DFT results

## NbRuO4 (niobium ruthenium oxide) (No. 65)
DFT (PBEsol) results
Debye characteristic temperature from elastic data: 526.2 K

## ordered BaSi0.5Ge0.5 (No. 38)
MS2 results
average DOS within approximately ±0.2 eV of the Fermi level: 0.296 states/eV per atom

## BrCsF2 (No. 166)
DFT (PBEsol) results
low-frequency dielectric constant: 5.8

## ordered CdS0.5Se0.25Te0.25 (No. 121)
HSE06 hybrid DFT results
computed VBM–CBM gap: 1.57 eV